Q: What does DD-PBE0 on HSE06 geometries give for the complex formed by a lithium substitutional on magnesium and a nitrogen substitutional on oxygen in magnesium oxide (MgO) (charge +3, spin 1/2, about Cs symmetry, nucleus: Mg with 6 O at 1.97 to 2.15 Å and 1 N at 2.46 Å, 2.46 Å from the atom with the most spin) (remark: the isotropic part lacks core polarization)?
A: The isotropic ²⁵Mg hyperfine coupling a is -1.71 MHz and the axial ²⁵Mg hyperfine coupling b (A∥ = a + 2b) is -0.37 MHz.